DFT results

Compound, Space group, System, Method, Result
Sn2ZrSe5Te, P3m1, on the lattice of Sn2TiSe5Te, DFT-LDA, mean density of states in a window of roughly ±0.2 eV centred on EF 0.182 states/eV per atom
Mo3CrAl2C2, No. 156, "+4.5% shear, axes [1-100] and [11-20]", GGA-PBEsol, mean density of states in a window of roughly ±0.2 eV centred on EF 0.671 states/eV per atom; strain energy 10.48 meV atom⁻¹; tangential stress 5.775 GPa